Calculated properties

With DFT-PBEsol, we obtain for a Si-for-Sb substitution (site 2 of 3) in As2Ga5Sb3 (space group Cm) (1 out of 9) a cell length b of 4.186 Å and a per-atom volume change ΔV/V0 of -2.092 %.
Calculations on a Sb-for-S substitution (site 4 of 6) in MoPdS6Ti (space group Cm) (1 out of 18) with r²SCAN+D3(BJ) yield a cell length b of 3.190 Å, a unit-cell parameter c of 9.706 Å, an average distance from the dopant site to its 3 nearest neighbors of 2.768 Å and a per-atom volume change ΔV/V0 of 1.520 %.
Calculations on Ni substituting for Co in H4CoO2Cl2 (space group C2/m) (1 in 4) with DFT-r2SCAN yield a cell length b of 8.430 Å, a unit-cell parameter c of 3.516 Å and an average distance from the dopant site to its 2 nearest neighbors of 2.006 Å.
Calculations on a free-standing 2D crystal of PbO (lead(II) oxide) (space group Pmn21) (number of layers: 1) with rev-vdW-DF2 (remark: doubtful) yield a cell length b of 3.554 Å.
Calculations on a N-for-O substitution (site 6 of 10) in O10Ta3V (space group Pm) (10% N-doped) with DFT-r2SCAN yield a cell length b of 3.788 Å, a unit-cell parameter c of 12.77 Å and an average distance from the dopant site to its 2 nearest neighbors of 1.987 Å.
Calculations on an As-for-S substitution (3-fold site) in Sb2S3 (antimony trisulfide) (space group C2/m) (1 out of 18) with r²SCAN+D3(BJ) yield a cell length b of 3.801 Å, a unit-cell parameter c of 9.120 Å, an average distance from the dopant site to its 3 nearest neighbors of 2.675 Å and a per-atom volume change ΔV/V0 of -2.611 %.
Calculations on an In-for-Mg substitution (site 2 of 2) in CdMg2Te4Zn (space group Cm) (25% In-doped) with DFT-r2SCAN yield a cell length b of 4.536 Å, a unit-cell parameter c of 8.018 Å, an average distance from the dopant site to its 4 nearest neighbors of 2.953 Å and a per-atom volume change ΔV/V0 of 2.409 %.
With DFT-PBE, we obtain for a Se-for-P substitution in Cs2PSTi (space group P2/m) (1 out of 5) a cell length b of 11.78 Å, an average distance from the dopant site to its 4 nearest neighbors of 2.799 Å and a per-atom volume change ΔV/V0 of 2.215 %.
Calculations on As3SbSe2Te4 (space group Pm) with DFT-PBEsol (remark: doubtful) yield a cell length b of 4.023 Å and a unit-cell parameter c of 9.742 Å.